Simulation summary

SrGeN2 (space group #64) by r2SCAN → magnetic moment 0.00 μB/atom
VCrGeC (space group P63mc) by PBE → magnetic moment 0.00 μB/atom
TaSiICl7 (space group #1) by r²SCAN+rVV10 → magnetic moment 0.00 μB/atom
HfIrAl (space group P-62m) by r2SCAN → magnetic moment 0.00 μB/atom
Ta3Mn3C (space group #162) by r2SCAN → magnetic moment 0.00 μB/atom
SmZn2Al2 (space group #139) by PBE (remark: 4f moments left out) → magnetic moment 0.00 μB/atom
elpasolite Cs2KInF6 (space group Fm-3m) by PBE → magnetic moment 0.00 μB/atom
divanadium carbide (space group #164) by r²SCAN+rVV10 → magnetic moment 0.00 μB/atom
Sr8Rh5 (space group #221) by r2SCAN → magnetic moment 0.00 μB/atom
Y2NbB4N (space group #194) by r2SCAN → magnetic moment 0.00 μB/atom
Li3NiMn2F12 (space group #109) by r²SCAN+U (remark: the magnetic order is undecided) → magnetic moment 0.00 μB/atom
RbSc(CN2)2 (space group #166) by r2SCAN → magnetic moment 0.00 μB/atom
V2RhIr (space group Pmmm) by r2SCAN → magnetic moment 0.00 μB/atom
NaAgF4 (space group #140) by r2SCAN → magnetic moment 0.00 μB/atom
Fe3CuBe2Si2 (space group #115) by r2SCAN → magnetic moment 0.15 μB/atom
CoMo4O6(OH)2 (space group #5) by r²SCAN+U → magnetic moment 0.00 μB/atom
MoHg2P2S2 (space group P3m1) by r2SCAN → magnetic moment 0.00 μB/atom
CHN2Se2 (space group #11) by r²SCAN+D4 → magnetic moment 0.00 μB/atom
Ba3MnTe4Br (space group #140) by PBE → magnetic moment 0.44 μB/atom
Y2In3N5 (space group #63) by r2SCAN → magnetic moment 0.00 μB/atom
LaEu2P2 (space group P-3m1) by r2SCAN → magnetic moment 3.00 μB/atom
α-cristobalite GeO2 (space group P41212) by r2SCAN → magnetic moment 0.00 μB/atom
Li2HfAs2 (space group #164) by r²SCAN+rVV10 → magnetic moment 0.00 μB/atom
Fe3V3Mo2O18 (space group #11) by r2SCAN (remark: the magnetic order is undecided) → magnetic moment 0.00 μB/atom